With PBEsol, we obtain for YNiAl (Pnma, #62) a ΔH_f of -0.6 eV atom⁻¹.
Calculations on SrY2Zr6N9 (R-3m, #166) with r²SCAN yield a ΔH_f of -1.9 eV atom⁻¹.
Calculations on Ag2Ta2O7 (Fd-3m, #227) with r²SCAN yield a ΔH_f of -2.0 eV atom⁻¹.
Calculations on Zr12Sn2TcSiO32 (Fmm2) with PBE0 yield a ΔH_f of -3.1 eV atom⁻¹.
Calculations on Mg4W3TeO16 (P2, #3) with HSE06 yield a ΔH_f of -2.2 eV atom⁻¹.
Calculations on HfTa2B2C2 (P-6m2) with r²SCAN yield a ΔH_f of -0.8 eV atom⁻¹.
With PBEsol, we obtain for Lu3Ru4Ge13 (Pm-3n, #223) a ΔH_f of -0.5 eV atom⁻¹.
Calculations on LiMgIn37CrN40 (Pm, #6) with r²SCAN yield a ΔH_f of -0.1 eV atom⁻¹.
With r²SCAN, we obtain for Y2Pd (Pnma, #62) a ΔH_f of -0.6 eV atom⁻¹.
With r²SCAN, we obtain for Sc32N31 (Pm-3m, #221) (treated as non-magnetic) a ΔH_f of -2.2 eV atom⁻¹.
With r²SCAN+rVV10, we obtain for In8Te12S3 (C2/c) a ΔH_f of -0.5 eV atom⁻¹.
Calculations on AgAlF6 (R-3, #148) with r²SCAN+rVV10 yield a ΔH_f of -2.5 eV atom⁻¹.
With r²SCANh, we obtain for La16AgIn15O48 (P-1, #2) a ΔH_f of -2.8 eV atom⁻¹.
With r²SCAN+rVV10, we obtain for Pb7SnTe8 (P-1, #2) a ΔH_f of -0.5 eV atom⁻¹.
Calculations on ordered Sn0.125Ge0.75Si0.125 (I-42m, #121) with r²SCAN+rVV10 yield a ΔH_f of 0.0 eV atom⁻¹.
With r²SCAN+rVV10, we obtain for K10Cu9Hf10Se30 (Amm2, #38) (treated as non-magnetic) a ΔH_f of -1.3 eV atom⁻¹.